Calculated properties

Calculations on (111) cleavage with Ta replacing Rh atoms at the fracture plane in cubic Rh (space group Fm-3m, No. 225) (4.0 Ta atoms/nm² (1 per 4 primitive surface cells), charge-neutral supercell, cleaved between atomic layers 2.19 Å apart, Ta on the relaxed cleavage surface) with r2SCAN (remark: r2SCAN probably overstates the clean faces' magnetism) yield a workfunction (of the face with Ta) of 5.06 eV.
Calculations on two layers of pseudomorphic Pd on Cu(100) with RPBE (remark: the added element's arrangement is assumed) yield a workfunction of 5.02 eV.
Calculations on (111) cleavage with B replacing Si atoms at the fracture plane in cubic CoSi₂ (space group Fm-3m, No. 225) (fluorite lattice, B sheet at 2.05 per nm² = 1 per 4 2D primitive cells, neutral cell, interplanar spacing at the cut 1.53 Å, Si termination on both cleaved faces, with B sitting on the surface after cleaving and relaxation) with r2SCAN yield a workfunction (of the face with B) of 5.08 eV.
With r2SCAN+rVV10 on rescaled PBEsol geometries, we obtain for the hexagonal Co(4-1-30) surface (space group P6₃/mmc, No. 194) (unreconstructed stepped surface, (10-10) terraces with closely spaced top two planes, edge termination second lowest in PBEsol energy, with 5-fold coordinated Co as its least coordinated atom) (remark: not checked against measurements) a workfunction of 4.44 eV. Experiment gives Co (hcp, P63/mmc) a work function of 5 eV.
Calculations on the (1 1 -2 11) face of hexagonal Ti (space group P6₃/mmc, No. 194) (unreconstructed (0001) vicinal) with RPBE on rescaled PBEsol geometries (remark: not checked against measurements) yield a workfunction of 3.63 eV.
With r2SCAN, we obtain for the cubic AuCu₃(111) surface (space group Pm-3m, No. 221) (L12 phase, 17.2 Å slab (1×1, relaxed), cut at a 2.16 Å layer spacing, both faces with Cu and Au outermost) a workfunction of 4.94 eV.